Computed values

Compound	Symmetry	System	expt.	Theory	Remark	Result
quartz (SiO2)	P3221, no. 154	pressure: 4 GPa	SiO2 (amorphous): electron mass 0.5 m_e (film, tunnelling effective mass, thermally grown thin oxide, Fowler-Nordheim tunnelling)	PBEsol	-	electron effective mass 0.48 m0
Hf3ZrSi4	Pmm2, no. 25	-	-	PET-OMat-S (machine-learned potential)	-	minimum optical phonon frequency ω_min at the Γ point (imaginary modes negative) -96.64 cm^-1
Cu3Pt2Co3	P4mm, no. 99	-	-	PBE	-	calculated band gap 0.00 eV
ZnLiAsO4	I-4, no. 82	-	-	PBE	-	electron effective mass 0.47 m0
1T-TaSe2	P-3m1	-	-	LDA	without LO-TO splitting	highest optical phonon frequency at Γ 269 cm^-1
GaSe	-	two-dimensional structure	-	HSEsol	-	electron affinity 3.57 eV
CoCdF4	Cmmm, no. 65	ferromagnetic (110) sheets with alternating magnetization	-	HSE03	-	magnetic moment 0.00 μ_B/atom
Ti2NbHfO8	Cm, no. 8	-	-	PBEsol	-	lattice parameter along the a axis 12.61 angstrom; b lattice parameter 3.868 angstrom; lattice parameter c 6.669 angstrom; crystal density 5.290 g/cm^3; average distance from each atom to its closest neighbor 1.902 angstrom; ∠(a, c) of the conventional cell 107.2 °
WTaN2	Pmm2, no. 25	-	-	PBE	-	ΔHf -0.61 eV atom⁻¹
CdSb	Pmmm, no. 47	-	-	PBE	-	density of states within about 0.2 eV of the Fermi energy 0.517 states/eV per atom; Fermi-surface average of vF 11.76 10⁵ m/s; relative energy vs. the Pbca polymorph 148.1 meV/atom
L12 MnPt3	Pm-3m, no. 221	-	saturation moment per atom 1.01 μB (Cu3Au type, 0 K, ordered state)	LDA	-	magnetic moment 1.01 μ_B/atom
Ga5In3N8	Pm, no. 6	-	-	MACE-MPA-0 (machine-learned potential)	-	ΔHf -0.30 eV atom⁻¹
GaAl2InPAs3	Pm, no. 6	+1.5% biaxial strain parallel to (001), zero out-of-plane strain	-	HSE06@PBE	-	calculated band gap 1.68 eV
Sc3FeBC3	Cm	-	-	PBE	-	average of the 4 shortest interatomic distances from the Fe site 2.125 angstrom
In2TeSe	-	two-dimensional structure	-	PBEsol	-	ionisation energy 5.22 eV
Zr3HfO8	Pmmm, no. 47	at the lattice parameters of HfTi3O8	-	LAK	-	calculated band gap 4.68 eV